crystal; case; method; remark; net Nb loading per cycle at T = 200 °C [atoms/nm²]; net Si loading per cycle at T = 200 °C [atoms/nm²]; net Nb loading per cycle at T = 300 °C [atoms/nm²]; net Si loading per cycle at T = 300 °C [atoms/nm²]; net Nb loading per cycle at T = 400 °C [atoms/nm²]; net Si loading per cycle at T = 400 °C [atoms/nm²]
thermal AB-cycle ALD of NbSi2 (A = NbBr5, B = SiH4) on Si-terminated NbSi2(10-12); doses: 10 Pa for 2 s then 100 Pa for 10 s, with 5 s purges; a mean-field microkinetic model on r²SCAN+rVV10//rev-vdW-DF2 (worse than guessing on published processes); "this model missed its lab check; some by-products' volatility is assumed; saturation is unsure, as dense layers rebuild the surface; etching; that may be false, as this functional puts deposition too far uphill; the amount may depend on the film's assumed reach"; -1.4; -2.9; -5.0; -10; -5.0; -10